When an O atom (bonded to 2 Ga; 3.32 Å from the defect) at an O vacancy holding one H (charge +1; as H on metal; the missing O was bonded to 3 Ga; nearest metals Ga at 1.7 Å, Ga at 1.9 Å, Ga at 2.3 Å, Ga at 3.0 Å and Ga at 3.7 Å) in Ga2O3 in the amorphous phase is calculated with HSE06 on r2SCAN geometries (remark: such values missed their lab check; a learned potential made the glass), the ¹⁷O quadrupole coupling C_Q (eQV_zz/h) is 4.57 MHz.

We ran r2SCAN on an O atom (bonded to 3 In and 1 Zn at 2.08 to 2.29 Å) in amorphous multicomponent oxide with In, Ga and Zn cations in a mole ratio of 5:1:3 (quenched sample no. 5, free of defects) (remark: such values missed their lab check; a learned potential made the glass) and found that its ¹⁷O quadrupole coupling C_Q (eQV_zz/h) is 3.35 MHz and its quadrupolar asymmetry is 0.52.

When an O atom (bonded to 1 In and 2 Ga at 1.83 to 2.14 Å) (the lower in coupling of 2 such) in amorphous In-Ga-Zn oxide (In:Ga:Zn = 1:2:1) (defect-free, quenched sample 6) is calculated with r2SCAN (remark: such values missed their lab check; a learned potential made the glass; the sign means little, as η is near 1), the ¹⁷O quadrupole coupling C_Q (eQV_zz/h) is -4.65 MHz and the quadrupolar asymmetry is 0.90.

We ran r2SCAN on an O atom (bonded to 3 Ga at 1.80 to 2.20 Å) in amorphous In-Ga mixed oxide with a molar In-to-Ga ratio of 1:2 (quenched sample no. 4, free of defects) (remark: such values missed their lab check; a learned potential made the glass) and found that its ¹⁷O quadrupole coupling C_Q (eQV_zz/h) is -4.16 MHz and its quadrupolar asymmetry is 0.89.

When an O atom (bonded to 2 In and 2 Ga; 3.32 Å from the defect) at interstitial H (charge -1; as H on metal; nearest metals In at 1.9 Å, In at 2.3 Å, Ga at 3.0 Å, Ga at 3.1 Å and In at 3.2 Å) in amorphous In-Ga mixed oxide with a molar In-to-Ga ratio of 2:1 is calculated with LAK on r2SCAN geometries (remark: such values missed their lab check; a learned potential made the glass; usually not the lowest form at this charge), the ¹⁷O quadrupole coupling C_Q (eQV_zz/h) is -2.12 MHz.

When an O atom (bonded to 2 In and 2 Ga; 2.72 Å from the defect) at an O vacancy holding two H (charge 0; as two H on metals; the missing O was bonded to 2 In, 1 Ga and 1 Zn; nearest metals Zn at 1.7 Å, Ga at 2.0 Å, In at 2.8 Å, In at 2.8 Å and In at 3.2 Å) in amorphous multicomponent oxide with In, Ga and Zn cations in a mole ratio of 3:2:1 is calculated with r2SCAN (remark: such values missed their lab check; a learned potential made the glass; includes a lasting rearrangement of the glass), the ¹⁷O quadrupole coupling C_Q (eQV_zz/h) is -2.31 MHz and the quadrupolar asymmetry is 0.77.

When an O atom (bonded to 1 In and 3 Zn; 2.92 Å from the defect) at two interstitial H from a split H2 (charge 0; as one H on metal and a hydroxyl; the metals nearest to either H are Zn at 1.6 Å, Zn at 2.3 Å, Zn at 2.4 Å, Zn at 2.4 Å and Zn at 2.6 Å) in amorphous In-Zn mixed oxide with a molar In-to-Zn ratio of 1:3 is calculated with HSE06 on r2SCAN geometries (remark: such values missed their lab check; a learned potential made the glass), the ¹⁷O quadrupole coupling C_Q (eQV_zz/h) is 1.78 MHz.

When an O atom (bonded to 1 In and 2 Ga; 2.73 Å from the defect) at interstitial H (charge +1; as a hydroxyl; nearest metals Ga at 2.5 Å, In at 2.6 Å, Ga at 2.7 Å, In at 2.9 Å and Ga at 2.9 Å) in amorphous multicomponent oxide with In, Ga and Zn cations in a mole ratio of 2:3:1 is calculated with HSE06 on r2SCAN geometries (remark: such values missed their lab check; a learned potential made the glass), the ¹⁷O quadrupole coupling C_Q (eQV_zz/h) is 5.68 MHz.

We ran r2SCAN on an O atom (bonded to 1 Ga and 3 Zn; to 1 Ga and 2 Zn without the defect; 2.50 Å from the defect) at an O vacancy holding two H (charge +2; as one H on metal and a hydroxyl; the missing O was bonded to 1 Ga and 3 Zn; nearest metals Ga at 1.7 Å, Zn at 2.1 Å, Zn at 2.1 Å, Zn at 2.3 Å and Zn at 3.4 Å) in amorphous Ga-Zn mixed oxide with a molar Ga-to-Zn ratio of 1:5 (remark: such values missed their lab check; a learned potential made the glass) and found that its ¹⁷O quadrupole coupling C_Q (eQV_zz/h) is -3.35 MHz and its quadrupolar asymmetry is 0.82.

When an O atom (of a hydroxyl; neighbours In at 2.11 Å (which has 6 O), In at 2.25 Å (5 O), In at 2.26 Å (6 O); H at 0.982 Å; 0.98 Å from the defect) at interstitial H (charge -1; as a hydroxyl; nearest metals Zn at 2.2 Å, In at 2.3 Å, In at 2.6 Å, In at 2.8 Å and In at 3.4 Å) in amorphous In-Zn mixed oxide with a molar In-to-Zn ratio of 5:1 is calculated with HSE06 on r2SCAN geometries (remark: such values missed their lab check; a learned potential made the glass; it may ionize in a larger cell; metals trap two of the electrons, and in HSE06 such forms are almost never as stable as charge +1), the ¹⁷O quadrupole coupling C_Q (eQV_zz/h) is -5.04 MHz and the quadrupolar asymmetry is 0.58.

When an O atom (bonded to 4 In; 3.56 Å from the defect) at interstitial H (charge -1; as a hydroxyl; nearest metals In at 2.6 Å, In at 2.7 Å, In at 2.8 Å, In at 3.5 Å and In at 3.6 Å) in In2O3 in the amorphous phase is calculated with HSE06 on r2SCAN geometries (remark: such values missed their lab check; a learned potential made the glass; the structure isn't a minimum in HSE06; it may ionize in a larger cell; metals trap two of the electrons, and in HSE06 such forms are almost never as stable as charge +1; includes a lasting rearrangement of the glass), the ¹⁷O quadrupole coupling C_Q (eQV_zz/h) is 2.81 MHz.

When an O atom (bonded to 2 In and 2 Ga; 3.50 Å from the defect) at an O vacancy (charge +2; the missing O was bonded to 2 In and 2 Zn; nearest metals In at 2.0 Å, In at 2.2 Å, Zn at 2.6 Å, Zn at 2.9 Å and Zn at 3.1 Å) in amorphous multicomponent oxide with In, Ga and Zn cations in a mole ratio of 3:1:1 is calculated with HSE06 on r2SCAN geometries (remark: such values missed their lab check; a learned potential made the glass; includes a lasting rearrangement of the glass; the sign means little, as η is near 1), the ¹⁷O quadrupole coupling C_Q (eQV_zz/h) is 1.98 MHz.

We ran HSE06 on r2SCAN geometries on an O atom (bonded to 2 Ga and 1 Zn; 3.46 Å from the defect) at interstitial H (charge -1; as H on metal; nearest metals Ga at 1.5 Å, Zn at 2.1 Å, Ga at 2.7 Å, Zn at 2.9 Å and Ga at 3.1 Å) in amorphous Ga-Zn mixed oxide with a molar Ga-to-Zn ratio of 1:1 (remark: such values missed their lab check; a learned potential made the glass; usually not the lowest form at this charge; includes a lasting rearrangement of the glass) and found that its ¹⁷O quadrupole coupling C_Q (eQV_zz/h) is 6.18 MHz.

When an O atom (bonded to 1 In and 2 Ga; 2.77 Å from the defect) at an O vacancy holding one H (charge -1; as H on metal; the missing O was bonded to 1 In and 2 Ga; nearest metals Ga at 2.0 Å, Ga at 2.2 Å, In at 2.3 Å, In at 2.8 Å and In at 3.5 Å) in amorphous In-Ga mixed oxide with a molar In-to-Ga ratio of 1:1 is calculated with r2SCAN (remark: such values missed their lab check; a learned potential made the glass; metals trap two of the electrons, and in HSE06 such forms are almost never as stable as charge +1; includes a lasting rearrangement of the glass), the ¹⁷O quadrupole coupling C_Q (eQV_zz/h) is -5.21 MHz and the quadrupolar asymmetry is 0.89.

We ran r2SCAN on an O atom (bonded to 4 Zn; 2.78 Å from the defect) at interstitial H (charge +1; as a hydroxyl; nearest metals Zn at 2.4 Å, Zn at 2.5 Å, Zn at 2.6 Å, Zn at 2.7 Å and In at 2.7 Å) in amorphous In-Zn mixed oxide with a molar In-to-Zn ratio of 1:2 (remark: such values missed their lab check; a learned potential made the glass) and found that its ¹⁷O quadrupole coupling C_Q (eQV_zz/h) is 4.49 MHz and its quadrupolar asymmetry is 0.06.

When an O atom (bonded to 1 In and 2 Ga; 3.02 Å from the defect) at an O vacancy (charge 0; the missing O was bonded to 1 In, 1 Ga and 1 Zn; nearest metals Ga at 1.5 Å, In at 1.8 Å, Zn at 2.5 Å, Ga at 3.3 Å and Ga at 3.5 Å) in amorphous multicomponent oxide with In, Ga and Zn cations in a mole ratio of 1:4:1 is calculated with r2SCAN (remark: such values missed their lab check; a learned potential made the glass), the ¹⁷O quadrupole coupling C_Q (eQV_zz/h) is 6.75 MHz and the quadrupolar asymmetry is 0.07.